First-principles data

Formula	Symmetry	System	Method	Work function [eV]
ZrVC2 (zirconium vanadium carbide)	P6_3/mmc, no. 194	(10-11) surface plane	r²SCAN	2.67
Ti4AlO2 (titanium aluminum oxide)	P6_3/mmc, no. 194	(10-11) surface plane	r²SCAN	3.69
KPt3Ga2	P6/mmm	(30-31) surface	r²SCAN	3.85
CaScHf2ON3(001) slab	P4/nmm, no. 129	-	r²SCAN	3.10